Simulation summary

elemental selenium (Se) (C2/m), at 8 GPa by rVV10 (remark: doubtful: the k-mesh, or the interpolation on it, may be too coarse) → enthalpy difference with respect to the R-3m structure 18.62 meV/atom
1T-titanium(IV) selenide, at 4 GPa, started as octahedral (1T) by HSE06+D3(BJ) (remark: doubtful: it includes the strain energy of another functional's geometry) → enthalpy difference with respect to the R-3m structure -99.93 meV/atom